DFT results

## Y3Ge2Si (Cmcm)
r2SCAN results
mass per unit volume: 5.44 g/cm³
signed distance to the hull of all other phases (positive above): 2 meV atom⁻¹
cohesive energy: 5.08 eV per atom
N(E$_F$): 0.45 per eV per atom

## brownmillerite (tetracalcium aluminoferrite)
r²SCAN+U results
mass per unit volume: 3.85 g/cm³
measured: density 3.77 g/cm³ (printed as relative density)

## Co7Ge2Si16 (R-3m)
r2SCAN results
mass per unit volume: 4.90 g/cm³
signed distance to the hull of all other phases (positive above): 38 meV atom⁻¹
cohesive energy: 4.92 eV per atom
N(E$_F$): 0.26 per eV per atom

## TiCuAuIn (F$\bar{4}$3m), ISPIN = 1
HSE06 results
mass per unit volume: 10.55 g/cm³

## spinel HgAl$_2$S$_4$
r²SCAN+rVV10 results
mass per unit volume: 4.68 g/cm³
signed distance to the hull of all other phases (positive above): -17 meV atom⁻¹
cohesive energy: 3.91 eV per atom
measured: density 4.68 g/cm³ (spinel, metastable high-pressure phase, X-ray density)

## InSb2Se (P-1)
r²SCAN+rVV10 results
mass per unit volume: 5.53 g/cm³
signed distance to the hull of all other phases (positive above): 71 meV atom⁻¹
cohesive energy: 2.97 eV per atom

## MoPd (P4/nmm)
PBEsol results
mass per unit volume: 11.33 g/cm³
signed distance to the hull of all other phases (positive above): 43 meV atom⁻¹
N(E$_F$): 0.65 per eV per atom

## CsTh$_6$Al$_7$Si$_{11}$ (P$\bar{6}$m2)
r2SCAN results
mass per unit volume: 6.02 g/cm³
signed distance to the hull of all other phases (positive above): 7 meV atom⁻¹
cohesive energy: 4.97 eV per atom
N(E$_F$): 0.47 per eV per atom

## W7N8 (Cmmm)
r2SCAN results
mass per unit volume: 13.48 g/cm³
signed distance to the hull of all other phases (positive above): 113 meV atom⁻¹
cohesive energy: 6.67 eV per atom
N(E$_F$): 0.20 per eV per atom

## calcite calcium carbonate
r2SCAN results
mass per unit volume: 2.71 g/cm³
signed distance to the hull of all other phases (positive above): -223 meV atom⁻¹
cohesive energy: 6.08 eV per atom
measured: density 2.7 g/cm³ (298 K), cohesive energy 5.916 eV per atom

## Ca2Au2O7 (Fd-3m)
r2SCAN results
mass per unit volume: 7.11 g/cm³
cohesive energy: 4.03 eV per atom

## AcCo$_2$Al$_9$ (P6/mmm)
r2SCAN results
mass per unit volume: 4.69 g/cm³
signed distance to the hull of all other phases (positive above): -35 meV atom⁻¹
cohesive energy: 4.19 eV per atom
N(E$_F$): 0.30 per eV per atom

## ScMnAl (Imma)
r2SCAN results
mass per unit volume: 3.99 g/cm³
signed distance to the hull of all other phases (positive above): 12 meV atom⁻¹
cohesive energy: 4.01 eV per atom
N(E$_F$): 0.76 per eV per atom

## PtInSi$_4$P$_3$ (P1)
PBEsol results
mass per unit volume: 5.20 g/cm³
signed distance to the hull of all other phases (positive above): 128 meV atom⁻¹

## C15 Laves phase BaPd$_2$ (Fd$\bar{3}$m)
r2SCAN results
mass per unit volume: 9.04 g/cm³
signed distance to the hull of all other phases (positive above): -73 meV atom⁻¹
cohesive energy: 4.06 eV per atom
N(E$_F$): 0.19 per eV per atom

## TlSr$_2$RhNb$_2$O$_9$ (P$\bar{3}$m1)
r2SCAN results
mass per unit volume: 7.01 g/cm³
signed distance to the hull of all other phases (positive above): 25 meV atom⁻¹
cohesive energy: 5.84 eV per atom